With DFT (r2SCAN), we obtain for palladium silicide (Pd2Si) in P31m, no. 157 a lattice constant a of 6.475 Å and a cell parameter along the c axis of 3.508 Å.
With DFT (PBEsol), we obtain for In3As2Sb in I-4m2, no. 119 a lattice constant a of 4.418 Å and a cell parameter along the c axis of 18.64 Å.
With DFT (PBEsol), we obtain for F substituting for O (4-fold site) in monoclinic HfO2 in P21/c (12.5% F) a lattice constant a of 5.162 Å, a unit-cell edge length b of 5.176 Å, a cell parameter along the c axis of 5.340 Å, a mean dopant–neighbour distance over the 4 closest atoms of 2.328 Å and a change in cell volume per atom of 3.079 %.
With DFT (PBEsol), we obtain for gadolinium yttrium germanide (GdYGe2) in Amm2, no. 38 a lattice constant a of 3.920 Å, a unit-cell edge length b of 4.274 Å, a cell parameter along the c axis of 10.66 Å, a mass per unit volume of 7.277 g/cm³, a mean NN distance of 2.803 Å and a minimum distance between any two atoms of 2.650 Å.
Calculations on SnGeSi4 in Imm2, no. 44 with DFT (PBE) yield a lattice constant a of 4.029 Å, a unit-cell edge length b of 4.034 Å and a cell parameter along the c axis of 17.16 Å.
Calculations on the point defect Li_{Na} (site 2 of 2) in InAlNa2Si4O12 in C2, no. 5 (1 in 4) with DFT (PBE) yield a lattice constant a of 9.804 Å, a unit-cell edge length b of 8.917 Å, a cell parameter along the c axis of 5.381 Å, a mean dopant–neighbour distance over the 6 closest atoms of 2.352 Å and a change in cell volume per atom of -0.821 %.
As measured, VF2 (P42/mnm) has a = 4.804, c = 3.237 Å (rutile) and a density of 3.96 g/cm³ (293 K). With DFT (PBE), we obtain for rutile-type VF2 a lattice constant a of 4.835 Å, a cell parameter along the c axis of 3.290 Å, a mass per unit volume of 3.840 g/cm³, a mean NN distance of 2.096 Å and a minimum distance between any two atoms of 2.096 Å.
Calculations on InScN2 in Cm with DFT (PBEsol) yield a lattice constant a of 12.41 Å, a unit-cell edge length b of 3.543 Å, a cell parameter along the c axis of 6.107 Å, a mass per unit volume of 5.299 g/cm³, a mean NN distance of 2.105 Å and a lattice angle β of the conventional cell of 118.8 deg.